Calculated properties

We ran r2SCAN+rVV10 on LiTl2ScCl6 in Fm-3m, no. 225 and found that its elastic constant (C11) is 53.8 GPa, its elastic constant (C12) is 21.9 GPa and its elastic constant (C44) is 17.9 GPa.

We ran r2SCAN+rVV10 on C10H21Br2N3 in P21, no. 4 and found that its elastic constant (C11) is 18.2 GPa, its elastic constant (C12) is 10.0 GPa, its elastic constant (C13) is 8.3 GPa, its elastic constant (C22) is 19.5 GPa, its elastic constant (C23) is 8.0 GPa and its elastic constant (C33) is 14.7 GPa.

When C5H14Cl4N3Sb in P-1 is calculated with r2SCAN+rVV10, the elastic constant (C45) is -2.0 GPa, the elastic constant (C46) is 0.0 GPa and the elastic constant (C56) is 1.2 GPa.

When BaYAgS3 in P21/m, no. 11 is calculated with r2SCAN+rVV10, the elastic constant (C44) is 31.4 GPa, the elastic constant (C55) is 24.0 GPa, the elastic constant (C66) is 41.9 GPa, the elastic constant (C15) is -9.5 GPa, the elastic constant (C25) is 1.5 GPa and the elastic constant (C35) is 0.3 GPa.

We ran r²SCAN on Ti3GaC in Cmmm, no. 65 and found that its elastic constant (C44) is 78.7 GPa, its elastic constant (C55) is 85.0 GPa and its elastic constant (C66) is 50.1 GPa.

When TiNb5Sb2 in P-4m2, no. 115 is calculated with r²SCAN, the elastic constant (C11) is 283 GPa, the elastic constant (C12) is 114 GPa, the elastic constant (C13) is 116 GPa, the elastic constant (C33) is 283 GPa, the elastic constant (C44) is 57.7 GPa and the elastic constant (C66) is 51.4 GPa.

We ran r²SCAN on Y3MnNi8 in R3m, no. 160 and found that its elastic constant (C11) is 209 GPa, its elastic constant (C12) is 102 GPa, its elastic constant (C13) is 90.2 GPa, its elastic constant (C33) is 223 GPa, its elastic constant (C44) is 47.4 GPa and its elastic constant (C14) is -7.3 GPa.

We ran r²SCAN on CaNiRuP2 in I-4m2, no. 119 and found that its elastic constant (C11) is 242 GPa, its elastic constant (C12) is 79.0 GPa, its elastic constant (C13) is 64.6 GPa, its elastic constant (C33) is 138 GPa, its elastic constant (C44) is 84.0 GPa and its elastic constant (C66) is 75.5 GPa.

We ran r2SCAN+rVV10 on SbPF6 in Pm, no. 6 and found that its elastic constant (C44) is 7.7 GPa, its elastic constant (C55) is 15.4 GPa, its elastic constant (C66) is 3.7 GPa, its elastic constant (C15) is -3.5 GPa, its elastic constant (C25) is 3.2 GPa and its elastic constant (C35) is -24.1 GPa.

When TiTaMoIr in F-43m, no. 216 is calculated with r²SCAN, the elastic constant (C11) is 471 GPa, the elastic constant (C12) is 139 GPa and the elastic constant (C44) is 101 GPa.

We ran r²SCAN on HfNb5C6 in C2/m, no. 12 and found that its elastic constant (C44) is 233 GPa, its elastic constant (C55) is 237 GPa, its elastic constant (C66) is 204 GPa, its elastic constant (C15) is -39.1 GPa, its elastic constant (C25) is 36.2 GPa and its elastic constant (C35) is 2.6 GPa.

When β-divanadium pentoxide in P21/m, no. 11 is calculated with r2SCAN+rVV10, the elastic constant (C46) is 4.0 GPa.

When Bi2ZnCrO6 in Cm, no. 8 is calculated with r2SCAN+U, the elastic constant (C46) is -1.8 GPa.

When maricite-type AgMnVO4 is calculated with r2SCAN+U, the elastic constant (C44) is 25.9 GPa, the elastic constant (C55) is 39.1 GPa and the elastic constant (C66) is 33.0 GPa.

When C7H5KO5S in P-1 is calculated with r2SCAN+rVV10, the elastic constant (C11) is 32.6 GPa, the elastic constant (C12) is 10.9 GPa, the elastic constant (C13) is 18.6 GPa, the elastic constant (C22) is 40.7 GPa, the elastic constant (C23) is 23.7 GPa and the elastic constant (C33) is 75.3 GPa.

We ran r²SCAN on Zr4NiAg in P4/mcc, no. 124 (remark: elastically unstable) and found that its elastic constant (C11) is 144 GPa, its elastic constant (C12) is 116 GPa, its elastic constant (C13) is 89.1 GPa, its elastic constant (C33) is 151 GPa, its elastic constant (C44) is 21.0 GPa and its elastic constant (C66) is -4.3 GPa.

When BiCuP2Se6 in R-3 is calculated with r2SCAN+rVV10, the elastic constant (C11) is 81.1 GPa, the elastic constant (C12) is 32.7 GPa, the elastic constant (C13) is 10.0 GPa, the elastic constant (C33) is 29.3 GPa, the elastic constant (C44) is 9.7 GPa and the elastic constant (C14) is -0.3 GPa.

We ran r²SCAN on Ca2Pd2Au3 in C2/m, no. 12 and found that its elastic constant (C46) is 0.7 GPa.

When Fe2NiPt3 in Cmmm, no. 65 is calculated with r²SCAN, the elastic constant (C44) is 103 GPa, the elastic constant (C55) is 106 GPa and the elastic constant (C66) is 131 GPa.

We ran r²SCAN on TiNb in P21/m, no. 11 and found that its elastic constant (C11) is 185 GPa, its elastic constant (C12) is 109 GPa, its elastic constant (C13) is 107 GPa, its elastic constant (C22) is 161 GPa, its elastic constant (C23) is 98.6 GPa and its elastic constant (C33) is 162 GPa.

When Ti3PtC in Imma, no. 74 is calculated with r²SCAN, the elastic constant (C44) is 96.1 GPa, the elastic constant (C55) is 97.9 GPa and the elastic constant (C66) is 79.3 GPa.

We ran r2SCAN+U on V12O29 in P-1, no. 2 and found that its elastic constant (C44) is 24.5 GPa, its elastic constant (C55) is 36.9 GPa, its elastic constant (C66) is 48.8 GPa, its elastic constant (C14) is 7.1 GPa, its elastic constant (C15) is 0.3 GPa and its elastic constant (C16) is 0.1 GPa.

When Y6CSe3S2 in C2/m is calculated with r²SCAN, the elastic constant (C44) is 71.2 GPa, the elastic constant (C55) is 72.2 GPa, the elastic constant (C66) is 60.7 GPa, the elastic constant (C15) is -21.6 GPa, the elastic constant (C25) is 22.1 GPa and the elastic constant (C35) is 1.0 GPa.

When wurtz-kesterite Li2ZnSnS4 is calculated with r²SCAN, the elastic constant (C46) is -0.5 GPa.

We ran r²SCAN on Sr2Ca2Pt3 in R-3m, no. 166 and found that its elastic constant (C11) is 83.3 GPa, its elastic constant (C12) is 36.1 GPa, its elastic constant (C13) is 34.7 GPa, its elastic constant (C33) is 65.8 GPa, its elastic constant (C44) is 27.5 GPa and its elastic constant (C14) is 6.0 GPa.

When Fe2CoAl8 in C2/m, no. 12 is calculated with r²SCAN, the elastic constant (C11) is 209 GPa, the elastic constant (C12) is 36.1 GPa, the elastic constant (C13) is 64.1 GPa, the elastic constant (C22) is 238 GPa, the elastic constant (C23) is 68.6 GPa and the elastic constant (C33) is 201 GPa.

When La4N2S3 in C2/c, no. 15 is calculated with r²SCAN, the elastic constant (C11) is 127 GPa, the elastic constant (C12) is 48.0 GPa, the elastic constant (C13) is 47.1 GPa, the elastic constant (C22) is 148 GPa, the elastic constant (C23) is 55.0 GPa and the elastic constant (C33) is 85.6 GPa.

We ran r2SCAN+U on SrWF6 in P-1, no. 2 and found that its elastic constant (C24) is 3.1 GPa, its elastic constant (C25) is -6.9 GPa, its elastic constant (C26) is -8.3 GPa, its elastic constant (C34) is -17.0 GPa, its elastic constant (C35) is -8.3 GPa and its elastic constant (C36) is -5.3 GPa.

When KBiO2 in C2/c, no. 15 is calculated with r²SCAN, the elastic constant (C44) is 15.9 GPa, the elastic constant (C55) is 37.0 GPa, the elastic constant (C66) is 13.0 GPa, the elastic constant (C15) is 5.8 GPa, the elastic constant (C25) is -1.9 GPa and the elastic constant (C35) is 7.7 GPa.

We ran r²SCAN on Na3In(PO4)2 in C2/m, no. 12 and found that its elastic constant (C46) is 9.7 GPa.

We ran r²SCAN on KEu2CuS6 in Fddd, no. 70 and found that its elastic constant (C44) is 6.5 GPa, its elastic constant (C55) is 12.4 GPa and its elastic constant (C66) is 19.5 GPa.

When Mn2VSe6 in C2/m, no. 12 is calculated with r2SCAN+rVV10, the elastic constant (C46) is 12.2 GPa.